crystal & space group & theory & high-frequency dielectric constant ε$_∞$ (r2SCAN) \\
\hline
Cs$_2$MgH$_4$ & Pnma & r2SCAN & 2.90 \\